First-principles data

DyFe2SiC [Cmcm], (100) surface, DyFe2SiC termination above DyFe2SiC by r2SCAN -> surface formation energy 2.26 J/m^2
spinel MgRh2O4, (100) surface, a half-occupied layer of Mg termination above 2 O by r2SCAN -> surface formation energy 1.62 J/m^2